Compound; Space group; System; Method; Remark; γ_surf [J/m^2]
LiCaGaN2; P21/c; (010) surface, 3.4 Å film; r2SCAN+D4; -; 1.46
InGa3Al2N6; C2, monoclinic; (100) face, 14.4-Å-thick slab; LDA; doubtful: it includes the strain energy of another functional's geometry; 2.22
Ni3Fe; P4/nmm, tetragonal; (100) face, 3.7-Å-thick slab; EAM (force field); -; 2.01
UNi2In; Fm-3m; (110) surface, 6.8 Å film; LDA; -; 1.61